DFT results

formula, case, method, remark, "harmonic ΔG_ads at 200 °C, 10 Pa [eV]", "harmonic ΔG_ads at 300 °C, 10 Pa [eV]", "harmonic ΔG_ads at 400 °C, 10 Pa [eV]"
adsorbed CH3CH2CH3 on the Si-terminated (011) facet of IrSi (axes chosen so that b < a < c), -, r2SCAN+rVV10//rev-vdW-DF2, the same calculation in rev-vdW-DF2 missed its lab check on binding energies, 0.66, 0.87, 1.08
PH3 adsorbed on Co/Si-terminated CoSi(100), -, rev-vdW-DF2, this method missed its lab check on binding energies, -0.45, -0.22, 0.01
adsorbed H2O on Si-terminated tetragonal MoSi2(112), -, optB88-vdW//rev-vdW-DF2, the same calculation in rev-vdW-DF2 missed its lab check on binding energies, 0.66, 0.87, 1.08
PhMe adsorbed on Mo(110), -, RPBE//rev-vdW-DF2, the same calculation in rev-vdW-DF2 missed its lab check on binding energies, 0.54, 0.84, 1.13
RhCp(CO)2 adsorbed on Rh(211), -, r2SCAN+rVV10//rev-vdW-DF2, the same calculation in rev-vdW-DF2 missed its lab check on binding energies; a bond is so stretched that an adsorbate may be little more than its pieces; the slab's lower magnetic state isn't used, -3.99, -3.69, -3.40
CH2CHCHCH2 adspecies on the Al termination of CuAl2(001) (theta phase), -, r2SCAN+rVV10//rev-vdW-DF2, the same calculation in rev-vdW-DF2 missed its lab check on binding energies, -0.56, -0.26, 0.03
CpH adsorbed on Mo/N-terminated β-Mo2N(001), -, RPBE//rev-vdW-DF2, the same calculation in rev-vdW-DF2 missed its lab check on binding energies, 0.20, 0.50, 0.79
NH3 on Co(0001), -, RPBE//rev-vdW-DF2, the same calculation in rev-vdW-DF2 missed its lab check on binding energies, 0.73, 0.95, 1.16
CH3NCH2 on Cu(111), -, rev-vdW-DF2, this method missed its lab check on binding energies, 0.45, 0.69, 0.93
C2H6 adsorbed on the (110) facet of Al3Ta with Al as the terminating layer, -, optB88-vdW//rev-vdW-DF2, the same calculation in rev-vdW-DF2 missed its lab check on binding energies, 0.68, 0.87, 1.05
CpH adsorbed on Ru(0001), -, r2SCAN+rVV10//rev-vdW-DF2, the same calculation in rev-vdW-DF2 missed its lab check on binding energies, -1.41, -1.13, -0.86
adsorbed SiF3N(CH3)2 on Si-terminated tetragonal WSi2(112), -, r2SCAN+rVV10//rev-vdW-DF2, the same calculation in rev-vdW-DF2 missed its lab check on binding energies, 0.40, 0.68, 0.95
TiBr4 adsorbed on Si-terminated TiSi(210) (axes b < c < a), -, RPBE//rev-vdW-DF2, the same calculation in rev-vdW-DF2 missed its lab check on binding energies, 0.70, 0.97, 1.24
SiO on W(110), -, rev-vdW-DF2, this method missed its lab check on binding energies, -2.20, -1.95, -1.70
Si2Cl6 adsorbed on Si-terminated C54-TiSi2(111), -, r2SCAN+rVV10//rev-vdW-DF2, the same calculation in rev-vdW-DF2 missed its lab check on binding energies, 0.81, 1.07, 1.33
Al(N(CH3)2)Cl2/Al3Ti(110) (Al-terminated), -, r2SCAN+rVV10//rev-vdW-DF2, the same calculation in rev-vdW-DF2 missed its lab check on binding energies, -1.19, -0.90, -0.62
SiI2 adsorbed on the (111) facet of CoSi2 with Si as the terminating layer, -, RPBE//rev-vdW-DF2, the same calculation in rev-vdW-DF2 missed its lab check on binding energies, -0.23, 0.05, 0.32
SiI3OC(CH3)(CHC(CH3)(O)) adsorbed at the PtSi(011) facet terminated by silicon atoms (cell edges ordered b < a < c), -, rev-vdW-DF2, "this method missed its lab check on binding energies; a lower, chelated state may have been missed", -1.16, -0.83, -0.51
SiH3F adsorbed on the (110) facet of Mo3Si with Si as the terminating layer, -, optB88-vdW//rev-vdW-DF2, the same calculation in rev-vdW-DF2 missed its lab check on binding energies, -0.17, 0.09, 0.35
SiO adsorbate on the Ni/Si-terminated NiSi(111) facet, -, rev-vdW-DF2, this method missed its lab check on binding energies, -1.83, -1.57, -1.31
SiH3N(C(CH3)(NCH(CH3)2))(CH(CH3)2) adsorbed on Ni-terminated δ-Ni2Si(100) (axes b < a < c), -, optB88-vdW//rev-vdW-DF2, the same calculation in rev-vdW-DF2 missed its lab check on binding energies, -1.21, -0.88, -0.55
Ni(iPr-amd)2 adsorbed on Al/Ni-terminated NiAl(110), "iPr-amd: N,N'-diisopropylacetamidinate", rev-vdW-DF2, this method missed its lab check on binding energies, -0.36, 0.00, 0.35
"PF3 on CsCl-structured RuSi(110), mixed Ru/Si termination", -, optB88-vdW//rev-vdW-DF2, the same calculation in rev-vdW-DF2 missed its lab check on binding energies, -0.25, 0.00, 0.25
Al(CH3)F2 adsorbate on the Al/Co-terminated CoAl(110) facet, -, r2SCAN+rVV10//rev-vdW-DF2, "the same calculation in rev-vdW-DF2 missed its lab check on binding energies; some starts fell apart, so it may be short-lived; the slab's lower magnetic state isn't used", -0.52, -0.25, 0.01